Simulation summary

CuZrF6 (P-3, trigonal) was studied in AM05 (remark: doubtful: it includes the strain energy of another functional's geometry), where its formation energy equals -2.90 eV per atom.

RaAgSCl (P4/nmm) was studied in rSCAN, where its formation energy equals -1.59 eV per atom.

Zr3PtPdNiSi3 (P-62m) was studied in DFT-PBEsol, where its formation energy equals -0.88 eV per atom.

NbMoB2 (Amm2, orthorhombic) was studied in MACE-MPA-0 (machine-learned potential), where its formation energy equals -0.67 eV per atom.